DFT results

We ran DFT-r2SCAN on Al2B2GaN5 (space group #160) and found that its conduction-band effective mass is 0.41 mₑ.
We ran DFT-r2SCAN on Pb3Sn2Se2Te3 (space group R3m) and found that its conduction-band effective mass is 0.14 mₑ.
When CdNa2S3SeSn (space group #8) is calculated with DFT-r2SCAN, the conduction-band effective mass is 0.26 mₑ.
When CdMg2SO2 (space group Cm) is calculated with DFT-PBEsol, the conduction-band effective mass is 0.20 mₑ.